AgNa2InO2 (I4mm, no. 107) was studied in r2SCAN+D4, where its formation energy from the elements equals -0.9 eV atom⁻¹.